Computed values

Crystal & Symmetry & Case & Functional & Remark & Result \\
\hline
gaseous POF3 & - & 10 Pa in 100 Pa of N2 & unimolecular rate theory on CCSD(T)//PBE0-D3(BJ) & the same calculation in ωB97M-V missed its lab check on main-group rates; the fastest channel needs a change of spin, so may be far slower & log₁₀ k_uni,tot (s⁻¹), upper bound for one-step decomposition at T = 100 °C -58.6; log₁₀ k_uni,tot (s⁻¹), upper bound for one-step decomposition at T = 200 °C -42.9; log₁₀ k_uni,tot (s⁻¹), upper bound for one-step decomposition at T = 300 °C -32.8; log₁₀ k_uni,tot (s⁻¹), upper bound for one-step decomposition at T = 400 °C -25.8 \\
amorphous InGaZnO4 & - & reaction In-O + H2O → In-OH + H-O of one molecule with one In-O bond, at one 2.12 Å bond picked for a low transition state, with the attacked In bonded to 6 O, and the leaving O to 1 Zn and 2 In at angles of 116° and 138° to the bond, with the molecule beside it, before it reacts & r²SCAN+rVV10 & a learned potential made the glass; other bonds change too & distance between the attacked In and the leaving O 2.17 Å; distance from the molecule-derived O to the attacked In site 3.06 Å; distance between the O of the molecule and the transferred H 0.99 Å; O···H distance (leaving atom to transferred atom) 1.99 Å \\
O-vacancy defect in a-In-Ga-Zn-O of metal composition In:Ga:Zn = 4:1:1 (atomic) & - & S6 (174-atom structural model) & DD-PBE0 + transition-state theory with r²SCAN prefactors & a learned potential made the glass; not checked against measurements & common logarithm of the defect's effective diffusion coefficient in cm² s⁻¹, 200 °C, EF = EC, trapping at charge 0 included -11.7; common logarithm of the defect's effective diffusion coefficient in cm² s⁻¹, 300 °C, EF = EC, trapping at charge 0 included -9.9; common logarithm of the defect's effective diffusion coefficient in cm² s⁻¹, 400 °C, EF = EC, trapping at charge 0 included -8.7 \\
Sn_4 cluster on hydroxylated α-Al2O3(0001) with 15.3 bridging OH groups per nm² & - & lowest-energy structure found, unreacted with the surface & DFT (PBEsol) & the same calculation in r2SCAN+rVV10 missed its lab check; may include a change of the surface itself & cluster binding energy per atom vs. separated adatoms on the surface (positive = bound) 1.55 eV; adatom detachment energy (one atom, final state an isolated adatom) 2.99 eV; energy required to break up into separate 2- and 2-atom clusters on the surface 2.46 eV \\
short-circuited V(001)/PbTiO3(001)/V(001) capacitor with a tetragonal P4mm film & - & 16 cation planes thick, ending in TiO2 below and PbO above, bcc V strained to fit the film, abrupt single-domain model, at the bottom electrode & RPBE on r²SCAN+rVV10 geometries & the same calculation in r2SCAN+rVV10 missed its lab check; the electrode is strained by up to 7.9%; carriers spilled into the film in r2SCAN+rVV10, so barriers and fields reflect a pinned band edge, not the interface; sensitive to the k-mesh; includes any change in the interface's bonding & ΔφBn on switching P from pointing toward the electrode to pointing away from it 0.25 eV \\
bare Ta(110) & - & ordered monolayer of the thiol C8H18S (R-SH → RS* + ½ H2, R = octyl) & r²SCAN+rVV10 on rev-vdW-DF2 geometries & this kind of calculation missed its lab check & grafting density giving the lowest per-molecule energy (of 3.72, 4.35 and 5.21) 3.72 molecules/nm² \\
GaN (gallium nitride) & - & complex of a tin-on-gallium substitution and an interstitial fluorine atom, charge 0, atom: F with 5 Ga at 2.00 to 2.60 Å, 1 Sn at 2.04 Å and 6 N at 2.30 to 2.48 Å, part of the defect & PBEsol ΔSCF on r²SCAN geometries & such values missed their lab check, which had only other elements & F 1s XPS chemical shift vs. F on the N site (q = +2) -2.50 eV \\
gas-phase abstraction Ru(C6H6)(chd) + NH2 → Ru(cyclo[CH2CHCHCHCHCH])(C6H6) + NH3 & - & chd: 1,3-cyclohexadiene & PBE0-D3(BJ)//ωB97X-D3(BJ) & the same calculation in ωB97M-V missed its lab check on activation energies & enthalpic barrier at 298 K from infinitely separated reactants along the doublet reaction path -4.0 kJ mol⁻¹ \\
surface-fluorinated β-Ga2O3(010), 11.6 F nm⁻² & - & reaction Ga(HCOO)2* + F* → Ga vacancy + GaF(HCOO)2(g) at a top Ga atom (originally bonded to 3 F and 2 O), 1.37 nm² supercell & rev-vdW-DF2//r²SCAN+rVV10 & not checked against measurements; the surface is metastable, as it has a lower form & etch product desorption energy 4.78 eV \\
polar Pca2₁ Hf0.5Zr0.5O2 with cation-site fractions of 3.12% Gd and 3.12% Ta & - & fully relaxed, single Hf15Zr15GdTaO64 SQS & HSE06 hybrid DFT & not checked against measurements & one third of the trace of the optical dielectric tensor 4.56 \\
α-quartz SiO2 & P3221 & interstitial Pt, charge -1, spin 1/2, about C1 symmetry, nucleus: Pt with 1 Si at 2.20 Å and 2 O at 2.34 to 2.35 Å, part of the defect and with the most spin & r²SCAN on HSE06 geometries & transition-metal guests' couplings missed their lab check; this charge is never the stable one; the orbital term is left out, and may be large; in a test radical the isotropic part was over 25% off the all-electron value & anisotropic ¹⁹⁵Pt hyperfine coupling constant b (A∥ = a + 2b) 74.8 MHz \\
tetragonal HfAl3 & I4/mmm & Al–vacancy pair on the Hf sublattice, D0_22 structure & RPBE & the same calculation in r2SCAN missed its lab check on diffusion in compounds; its lowest form is 2 × Hf vacancy plus Al interstitial & effective E_f of the defect in stoichiometric material at 300 °C 3.45 eV \\
the 180° domain wall on (21-30) in wurtzite BeO & - & an IDB* with a kink every 2½ cells, whose step moves those kinks, at -2% biaxial strain across the polar axis & LDA on r²SCAN+rVV10 geometries & not checked against measurements & DW energy 309.4 mJ/m²; domain-wall motion barrier per unit wall area 231.9 mJ/m² \\
P42/nmc tetragonal ZrO2, Ga on 12.5% of cation sites, compensating O vacancies on 3.12% of O sites & - & in-plane cell vectors of the polar phase's (001) plane scaled by 0% biaxial strain, own orientation of lowest energy, one special quasi-random Zr28Ga4O62 cell & r²SCAN+rVV10 & the tetragonal cell is distorted, and is tetragonal only on average & mean Bader net atomic charge on gallium 1.97 e; mean Bader net atomic charge on zirconium 2.69 e; mean Bader net atomic charge on oxygen -1.34 e \\
Cl at the (10-11)[1-210] symmetric tilt grain boundary in hcp Ru & - & one solute atom per 0.66 nm² & DFT (PBEsol) & only its sign in r2SCAN was checked against measurements & Rice-Wang embrittlement energy per solute atom, signed negative for embrittlers and positive for cohesion enhancers, solute not redistributed after cleavage -4.31 eV \\
gaseous Mn(C5Me5)2 & - & - & ωB97M-V//PBE0-D3(BJ) & - & energy of the sextet relative to the doublet 53.7 kJ/mol \\
bare Mo(110) & - & reaction Mo(NMe2)4 → C8H23MoN4* + H* (by C-H scission; Mo(NMe2)4 = tetrakis(dimethylamido)molybdenum) at a full inhibitor layer of aniline (bound by aniline → C6H6N* + ½ H2; 2.6 per nm²), 1.54 nm² cell, gas at 10 Pa & transition-state theory on r²SCAN+rVV10 & not checked against measurements; an unconfirmed saddle; assumes that the H is carried off; other bonds change too; the inhibitors move aside, over an unknown barrier; with estimated vibrations & log10 of the net turnover frequency in s⁻¹ at 150 °C, neglecting competing reactions -20.2; log10 of the net turnover frequency in s⁻¹ at 250 °C, neglecting competing reactions -17.4; log10 of the net turnover frequency in s⁻¹ at 350 °C, neglecting competing reactions -15.4 \\
sinoite (disilicon dinitride oxide) & - & oxygen-site vacancy, charge +2, atom: Si with 3 N at 1.65 Å, 2.2 Å from the defect & HSE06 ΔSCF on r²SCAN geometries & such values missed their lab check; the frozen core may make Si's shifts 10 to 20% too large & Si 2p core-level shift relative to the perfect crystal 1.82 eV \\
amorphous Ga-Zn oxide (Ga:Zn = 1:1) & - & Ga atom (bonded to 3 O and 1 H; to 4 O without the defect; 1.73 Å from the defect) at an O vacancy holding one H (charge +1; as H on metal; the missing O was bonded to 3 Ga; nearest metals Ga at 1.7 Å, Ga at 2.0 Å, Ga at 2.7 Å, Zn at 3.2 Å and Zn at 3.2 Å) & r2SCAN meta-GGA & such values missed their lab check; a learned potential made the glass & ⁷¹Ga C_Q 24.8 MHz; asymmetry ηQ of the quadrupole coupling tensor 0.27 \\
polar orthorhombic (Pca21) ZrO2 with Ga on 3.12% of the cation sites and Ta on 3.12% of the cation sites & - & stress-free, one quasi-random Zr30GaTaO64 cell, uniform polarization reversal with the polar and spacer layers swapping roles & r²SCAN+rVV10 & not checked against measurements & ΔE between final and initial polarization states, E_final − E_initial, with dopants kept on their original sites -1.3 meV per formula unit; ferroelectric polarization Ps along c, half of the total reversal 2P_s 51.1 μC/cm² \\
first transition state in the aqueous cleavage of the Si-N bond of Si(OSi(OH)3)(OH)2-NHSiH3 (a cluster model of nitride with silica on it) by HF2⁻ & - & 3 further explicit waters, etchant at 1 mol/L, associative path; at this point: Si-F forms & B3LYP-D4/C-PCM & - & length of the Si–N bond to the leaving group 1.707 Å; abs(ν_imag) 130 cm⁻¹; internuclear distance of the nascent Si–F bond 2.346 Å; angle of the bond being formed to the leaving-group bond 78 deg \\
extra O atom at an interstitial site near the amorphous HfO2/amorphous In3GaZn2O8 interface & - & at a depth of 5.9 Å in amorphous HfO2 from interface 1, bonded to 2 Hf + 1 O for q = +2 and to 3 Hf for q = -2 & HISS & one site in one model; a metastable level in HSE06; the glass itself may hold the carrier; includes a wider rearrangement of the stack; the defect moves or rebonds away from this site; not converged with the cell's size; the same calculation in HSE06 missed its lab check & (+2/+1) charge transition level above the VBM of amorphous In3GaZn2O8 2.47 eV \\
zinc-blende boron nitride & - & complex of a carbon-on-boron substitution and a carbon-on-boron substitution, charge +1, Cs symmetry, atom: the defect's C with the longer distance to its nearest N, with 3 N as neighbours & PBEsol at r²SCAN's lattice & - & Einstein wavenumber ν̃_E in the stiffest direction with the remaining atoms held fixed 1009 cm⁻¹ \\
unpassivated MgO(100) surface & - & etch step CH2F2(g) → CH2F (on 1 Mg and 1 O) + F (on 1 Mg) (CH2F2 breaking its C-F bond), cell area 1.41 nm² & r²SCAN+rVV10 & - & scissile F–C bond length in the transition structure 1.95 Å; lower bound on the wavenumber of the unstable (imaginary) mode at the TS 595 cm⁻¹ \\
wurtzite GaN with 16.7% Ca and 16.7% Hf on the cation sublattice & - & fully relaxed, single Ga32Ca8Hf8N48 SQS & r²SCAN+rVV10 & - & calculated density 6.274 g/cc; effective polar-mode frequency perpendicular to the c-axis 494 cm⁻¹; effective polar phonon frequency along the c axis 429 cm⁻¹ \\
ZrO2/SiO2/Si(001) & - & O atom (bonded to 4 Zr at 2.12 to 2.35 Å; 4.0 Å into the amorphous ZrO2 from the SiO2/ZrO2 interface nearest the channel's upper face) in a stack & PBEsol ΔSCF on HSE06 geometries & atoms' shifts narrowly missed their lab check; one small model of the interface; a final state kept from drawing electrons into an empty level; includes this model's interface dipole & O 1s core-level shift (CLS) from the average BE inside the amorphous SiO2 covering the channel's upper face -1.55 eV; O 1s core-level shift in the initial-state approximation, relative to the average for atoms inside the amorphous SiO2 covering the top face of the channel -0.10 eV; screening term in ΔEB(O 1s), with zero at the interior mean of the a-SiO2 film on the top surface of the channel -1.45 eV \\
monoclinic hafnia & - & oxygen-site vacancy, at the O site with 4 Hf neighbors (average distance 2.20 Å), spin moment 1 μB in the +1 charge state and 0 μB in the 0 charge state, with the +1 charge state in a metastable structure & HISS & this method missed its lab check & (+/0) level relative to the valence band maximum 4.31 eV; donor ionization energy (+/0) 2.26 eV \\
pseudomorphic Pd on bare TiN(111), ending in Ti & - & - & r²SCAN+rVV10 & - & ε = (a∥ − a0)/a0, with a0 from the film's own fcc (111) 8.6 % \\
AlN (aluminum nitride) & - & zirconium-on-aluminum substitution, charge state +1, free-carrier scattering neglected, defect concentration 1 × 10²⁰ cm⁻³ & HSE06 (partly with r²SCAN force constants) + T-matrix and Boltzmann transport & the same calculation in r2SCAN missed its lab check on dopants that give free carriers; the defect's scattering is probably a little low & average defect scattering rate of 2 THz phonons from the force-constant difference alone 0.52 ns⁻¹; average defect scattering rate of 3 THz phonons from the force-constant difference alone 3.0 ns⁻¹; average defect scattering rate of 4 THz phonons from the force-constant difference alone 12 ns⁻¹; average defect scattering rate of 6 THz phonons from the force-constant difference alone 95 ns⁻¹; average defect scattering rate of 8 THz phonons from the force-constant difference alone 64 ns⁻¹; average defect scattering rate of 12 THz phonons from the force-constant difference alone 26 ns⁻¹ \\
Al_ad on Al/Ru-terminated Ru2Al3(110) (Os2Al3 type) & - & unreconstructed surface & r2SCAN meta-GGA & not checked against measurements; a lower path may exist; this ideal face wouldn't be stable in equilibrium; uses lower magnetic states in which it wasn't relaxed & effective attempt frequency ν* (Vineyard) for migration across [-110] 30 THz; magnitude of the imaginary phonon frequency at the diffusion saddle point, across [-110] 3.3 THz \\
BaAuSn3 & I4mm & r2SCAN structure & r²SCAN + Boltzmann transport with a constant mean free path & this method missed its lab check; so anisotropic that a polycrystal's value can lie far from the mean & nH(295 K) from the magnitude of the mean Hall coefficient 0.538 ×10²² cm⁻³; μH(295 K) per nm of mean free path 4.55 cm² V⁻¹ s⁻¹ \\
one Rh atom replacing one Si atom 6.1 Å under the Si-terminated (111) face of CoSi2 & - & - & rev-vdW-DF2 & - & perpendicular height of rhodium measured from the outermost atoms of the clean surface -6.06 Å; distance of Rh from the ideal lattice position 0.03 Å; nearest Rh–Co separation 2.35 Å; nearest Rh–Si separation 2.67 Å; AIM atomic charge q_Rh -0.32 e; largest atomic displacement in the host lattice 0.09 Å \\